First-principles data

According to r²SCAN, Sb_Ti in MAX-phase Ti2AlN (site fraction 1/16) has a density of electronic states g(E) within roughly 0.4 eV on either side of the Fermi level of 0.428 states/eV per atom.

According to HSE, InGaAl2Sb4 [#111] has a density of electronic states g(E) within roughly 0.4 eV on either side of the Fermi level of 0.352 states/eV per atom.

At the HSE level, Pd substituting for Ga in Mo2GaC MAX phase [P63/mmc] (1 in 8) shows a density of electronic states g(E) within roughly 0.4 eV on either side of the Fermi level of 0.422 states/eV per atom.

According to r²SCAN, neutral V_Sc in ScTaCr4 [#216] (simulation box of 24 atoms) has a density of electronic states g(E) within roughly 0.4 eV on either side of the Fermi level of 0.987 states/eV per atom.

At the BEEF-vdW level, C_N in Ti2InN [#160] (site fraction 1/7) (remark: doubtful: the average over energy may be far from the value at the Fermi level itself, and can even change the other way) shows a density of electronic states g(E) within roughly 0.4 eV on either side of the Fermi level of 0.542 states/eV per atom.

According to r²SCAN, Te_P (next to 6 Ru and 3 Ti) in TiRuP [#157] (site fraction 1/9) has a density of electronic states g(E) within roughly 0.4 eV on either side of the Fermi level of 0.597 states/eV per atom.

At the HISS level, Ti6InBi [#38] shows a density of electronic states g(E) within roughly 0.4 eV on either side of the Fermi level of 0.820 states/eV per atom.

According to r²SCAN, Cu3BiS4 [P-43m] has a density of electronic states g(E) within roughly 0.4 eV on either side of the Fermi level of 0.588 states/eV per atom.

According to N12, neutral V_Ni (site 3 of 4) in TaNi9Sb2 [#123] (simulation box of 48 atoms) has a density of electronic states g(E) within roughly 0.4 eV on either side of the Fermi level of 0.630 states/eV per atom.

According to rev-vdW-DF2, a neutral Pd vacancy (site 1 of 3) in Sc6Pd5In [C2/m] (24-atom cell) has a density of electronic states g(E) within roughly 0.4 eV on either side of the Fermi level of 0.773 states/eV per atom.

According to optB88-vdW, Ga_Ge in Zr3RuAl3Ge2 [#157] (site fraction 1/6) has a density of electronic states g(E) within roughly 0.4 eV on either side of the Fermi level of 0.528 states/eV per atom.

At the r²SCAN level, WTiMo2Te8 [#1] shows a density of electronic states g(E) within roughly 0.4 eV on either side of the Fermi level of 0.446 states/eV per atom.